Calculated properties

Task: estimate the harmonic transition-state theory on optB88-vdW//rev-vdW-DF2 result for the step IrCl(CO)3* + Zn* → Ir(CO)3* + ZnCl* on Ir(111) with a preadsorbed Zn coverage of 15.5 nm⁻² (surface cell area 1.03 nm²) (remark: the same calculation in rev-vdW-DF2 missed its lab check on clean surfaces' barriers; it may split as it lands; the barrier may be too low, as DFT didn't follow the whole path; DFT didn't follow the whole path; may be too fast, as any rise to the separated fragments isn't counted).
Answer: log10 of the forward rate constant in site⁻¹ s⁻¹ at 200 °C and unit coverages 11.1, log10 of the forward rate constant in site⁻¹ s⁻¹ at 300 °C and unit coverages 11.3 and log10 of the forward rate constant in site⁻¹ s⁻¹ at 400 °C and unit coverages 11.4